Q: What does r2SCAN+D3 give for monoclinic CoPS₃ (space group #12) (remark: D3 may have made this false)?
A: The longitudinal speed of sound is 4.68 km/s, the transverse speed of sound is 2.69 km/s and the Debye temperature is 296 K.

Task: estimate the RPBE result for Pd (space group Fm-3m).
Answer: longitudinal speed of sound 4.26 km/s, transverse speed of sound 1.94 km/s and Debye temperature 256 K
When Pd (Fm-3m) is measured, the longitudinal speed of sound is 4540 m/s (fcc, 293 K), the transverse speed of sound is 1900 m/s (fcc) and the Debye temperature is 270 K (resistivity, high-temperature value, from about a third of theta to theta).